According to r2SCAN+D3(BJ), HfSnS2Se2 [P-3m1] has an a-axis length of 3.703 angstrom, a c-axis length of 12.10 angstrom, a mass density of 6.002 g cm⁻³, a mean nearest-neighbour distance of 2.617 angstrom, a minimum distance from S to its nearest neighbors of 2.582 angstrom and a d_max from S to its first coordination shell of 2.582 angstrom.

At the DFT-r2SCAN level, trigonal GeSiSn [P-3m1] (+4.5% equibiaxial strain in (0001)) shows an a-axis length of 4.348 angstrom, a c-axis length of 10.08 angstrom, a mass density of 4.416 g cm⁻³, a mean nearest-neighbour distance of 2.492 angstrom, a minimum distance from Si to its nearest neighbors of 2.407 angstrom and a d_max from Si to its first coordination shell of 2.595 angstrom.

According to DFT-r2SCAN, trigonal Al2In4P3Sb3 [P3m1] (+0.8% strain applied along the [11-20] axis) has an a-axis length of 4.313 angstrom, a c-axis length of 21.14 angstrom, a mass density of 4.710 g cm⁻³, a mean nearest-neighbour distance of 2.574 angstrom, a minimum distance from Al to its nearest neighbors of 2.364 angstrom and a d_max from Al to its first coordination shell of 2.670 angstrom.

At the DFT-r2SCAN level, Na2LiRhCl6 [R3] (+1.6% uniaxial strain along [0001]) shows an a-axis length of 6.424 angstrom, a c-axis length of 20.07 angstrom, a mass density of 2.560 g cm⁻³, a mean nearest-neighbour distance of 2.461 angstrom, a minimum distance from Cl to its nearest neighbors of 2.367 angstrom and a d_max from Cl to its first coordination shell of 2.854 angstrom.

According to r2SCAN+D3(BJ), triclinic F2NbS2 [P-1] (pressurized to 1 GPa) has an a-axis length of 5.274 angstrom, a lattice parameter b of 5.832 angstrom, a c-axis length of 6.601 angstrom, a mass density of 4.024 g cm⁻³, a mean nearest-neighbour distance of 2.073 angstrom and a minimum distance from Nb to its nearest neighbors of 2.110 angstrom.

At the DFT-HSE06 level, monoclinic Cu2Ga2SSe3 [C2] (pressurized to 1 GPa) shows an a-axis length of 12.20 angstrom, a lattice parameter b of 5.563 angstrom, a c-axis length of 5.538 angstrom, a mass density of 5.289 g cm⁻³, a mean nearest-neighbour distance of 2.341 angstrom and a minimum distance from S to its nearest neighbors of 2.293 angstrom.

At the DFT-r2SCAN level, hexagonal zirconium selenide (Zr2Se) [P6_3/mmc] (+0.5% equibiaxial strain in (11-20)) shows an a-axis length of 3.519 angstrom, a c-axis length of 12.40 angstrom, a mass density of 6.561 g cm⁻³, a mean nearest-neighbour distance of 2.781 angstrom, a minimum distance from Zr to its nearest neighbors of 2.781 angstrom and a d_max from Zr to its first coordination shell of 2.785 angstrom.

In experiments on CaPb3 (Pm-3m), a = 4.9 Å (cP4). According to DFT-r2SCAN, CaPb3 [Pm-3m] has an a-axis length of 4.920 angstrom, a mass density of 9.228 g cm⁻³, a mean nearest-neighbour distance of 3.479 angstrom and an average distance between Ca and its 12 nearest neighbours of 3.479 angstrom.

In the lab, HfCo2Ga (Fm-3m) shows a = 6.032 Å (L2_1). At the DFT-r2SCAN level, cubic HfCo2Ga intermetallic [Fm-3m] shows an a-axis length of 5.987 angstrom, a mass density of 11.33 g cm⁻³, a mean nearest-neighbour distance of 2.593 angstrom, a minimum distance from Co to its nearest neighbors of 2.593 angstrom and a d_max from Co to its first coordination shell of 2.593 angstrom.

At the r2SCAN+D3(BJ) level, TeSe2 [C2] (-1.5% biaxial strain in the (010) plane) (remark: doubtful: two programs disagree under rev-vdW-DF2) shows an a-axis length of 7.522 angstrom, a lattice parameter b of 4.331 angstrom, a c-axis length of 5.251 angstrom, a mean nearest-neighbour distance of 2.483 angstrom, a minimum distance from Se to its nearest neighbors of 2.427 angstrom and a d_max from Se to its first coordination shell of 2.594 angstrom.

At the DFT-r2SCAN level, Nb2VAu2 [Fmmm] shows an a-axis length of 4.677 angstrom, a lattice parameter b of 4.678 angstrom, a c-axis length of 15.35 angstrom, a mass density of 12.48 g cm⁻³, a mean nearest-neighbour distance of 2.778 angstrom and an average distance between Au and its 14 nearest neighbours of 3.008 angstrom.

At the r2SCAN+rVV10 level, SnZnSe2 [P63mc] shows an a-axis length of 3.978 angstrom, a c-axis length of 15.39 angstrom, a mass density of 5.385 g cm⁻³ and a mean nearest-neighbour distance of 2.542 angstrom.

At the DFT-r2SCAN level, hexagonal chromium nitride (Cr3N) [P6_322] shows an a-axis length of 4.633 angstrom, a c-axis length of 4.306 angstrom, a mass density of 7.055 g cm⁻³, a mean nearest-neighbour distance of 1.904 angstrom, a minimum distance from Cr to its nearest neighbors of 1.904 angstrom and a d_max from Cr to its first coordination shell of 1.904 angstrom.

According to DFT-r2SCAN, AlNbO4 [P21/c] has an a-axis length of 5.418 angstrom, a lattice parameter b of 4.605 angstrom, a c-axis length of 5.482 angstrom, a mass density of 4.911 g cm⁻³, a mean nearest-neighbour distance of 1.918 angstrom and a β (conventional cell) of 114.6 degrees.

According to DFT-HSE06, triclinic In4S2SeTe3 [P1] (-2% equibiaxial strain in (010)) has an a-axis length of 7.117 angstrom, a lattice parameter b of 7.469 angstrom, a c-axis length of 7.321 angstrom, a mass density of 5.049 g cm⁻³, a mean nearest-neighbour distance of 2.549 angstrom and a minimum distance from Te to its nearest neighbors of 2.791 angstrom.

According to DFT-r2SCAN, tetragonal copper zinc zirconium selenide (Cu2ZnZrSe4) [I-42m] has an a-axis length of 5.741 angstrom, a c-axis length of 11.21 angstrom, a mass density of 5.392 g cm⁻³, a mean nearest-neighbour distance of 2.446 angstrom, a minimum distance from Zr to its nearest neighbors of 2.560 angstrom and a d_max from Zr to its first coordination shell of 2.560 angstrom.

In experiments on unstrained N2 (solid), the density is 1027 kg/m³ (20 K). According to rev-vdW-DF2, monoclinic N [C2/c] (+2% strain applied along the [001] axis) has an a-axis length of 6.259 angstrom, a lattice parameter b of 3.981 angstrom, a c-axis length of 7.130 angstrom, a mass density of 1.099 g cm⁻³, a mean nearest-neighbour distance of 1.108 angstrom and a minimum distance from N to its nearest neighbors of 1.108 angstrom.

According to DFT-r2SCAN, trigonal strontium calcium oxide (Sr2CaO3) [P-3m1] (-1% equibiaxial strain in (0001)) has an a-axis length of 3.534 angstrom, a c-axis length of 8.819 angstrom, a mass density of 4.585 g cm⁻³, a mean nearest-neighbour distance of 2.499 angstrom, a minimum distance from Ca to its nearest neighbors of 2.452 angstrom and a d_max from Ca to its first coordination shell of 2.452 angstrom.

According to DFT-r2SCAN, tetragonal magnesium zinc oxide (MgZnO2) [P4/mmm] (+1% strain applied along the [110] axis) has an a-axis length of 3.011 angstrom, a c-axis length of 4.222 angstrom, a mass density of 5.279 g cm⁻³, a mean nearest-neighbour distance of 2.111 angstrom, a minimum distance from O to its nearest neighbors of 2.111 angstrom and a d_max from O to its first coordination shell of 2.143 angstrom.

According to DFT-PBEsol, orthorhombic manganese gallium tin silicide (Mn6GaSn2Si3) [Cmmm] has an a-axis length of 3.953 angstrom, a lattice parameter b of 11.88 angstrom, a c-axis length of 6.585 angstrom, a mass density of 7.745 g cm⁻³, a mean nearest-neighbour distance of 2.481 angstrom and a minimum distance from Mn to its nearest neighbors of 2.398 angstrom.

At the DFT-HSE06 level, monoclinic BrTeTl3 [C2/m] (-1.5% equibiaxial strain in (100)) shows an a-axis length of 12.80 angstrom, a lattice parameter b of 4.542 angstrom, a c-axis length of 13.33 angstrom, a mass density of 7.192 g cm⁻³, a mean nearest-neighbour distance of 3.222 angstrom and a minimum distance from Tl to its nearest neighbors of 3.169 angstrom.

At the DFT-r2SCAN level, rhombohedral Cd4STe3 [R3m] shows an a-axis length of 4.517 angstrom, a c-axis length of 44.32 angstrom, a mass density of 5.500 g cm⁻³ and a mean nearest-neighbour distance of 2.725 angstrom.

According to DFT-r2SCAN, tetragonal tantalum cobalt phosphide (Ta4CoP) [I422] has an a-axis length of 6.112 angstrom, a c-axis length of 4.930 angstrom, a mass density of 14.67 g cm⁻³ and a mean nearest-neighbour distance of 2.558 angstrom.

At the DFT-r2SCAN level, monoclinic Ge7SiSn2 [Cm] shows an a-axis length of 21.45 angstrom, a lattice parameter b of 4.119 angstrom, a c-axis length of 5.819 angstrom, a mass density of 5.194 g cm⁻³, a mean nearest-neighbour distance of 2.470 angstrom and a β (conventional cell) of 105.7 degrees.